First-principles data

r²SCAN gives Ir4 Tl2 Y3 [I4/mmm] a formation energy per atom of -0.42 eV/atom.
r²SCAN predicts that N8 Nb5 [Cmm2] has a formation energy per atom of -0.95 eV/atom.
r²SCAN gives Ni5Ga2N [Imm2] (no spin) a formation energy per atom of -0.18 eV/atom.
r²SCAN gives LaCo2Al9 [Cmc21] a formation energy per atom of -0.29 eV/atom.
r²SCAN predicts that Al1 F5 Pd1 [C2/c] has a formation energy per atom of -2.77 eV/atom.
r²SCAN predicts that Fe1 Mn1 Os3 [Cmcm] has a formation energy per atom of 0.05 eV/atom.
r²SCAN gives N40 Pd1 Ti39 [I4] a formation energy per atom of -1.82 eV/atom.
rev-vdW-DF2 predicts that Ac6O5I6 [Pmm2] has a formation energy per atom of -2.67 eV/atom.